Computed values

Crystal  System  Theory  Remark  Energy of the transition state with respect to a lone neutral passivated site and a free H2S molecule [eV]  Product-state energy referenced to the isolated neutral passivated defect and gaseous H2S [eV]
SiO2 on a Si(001) substrate  Si dangling bond (backed by three Si, a model of the Pb1 centre) near the interface, 0.6 Å into the Si from interface 2, total charge 0, reaction: Si-H + H2S → Si-SH + H2  RPBE  one path at one site in one model; not checked against measurements  3.20  1.45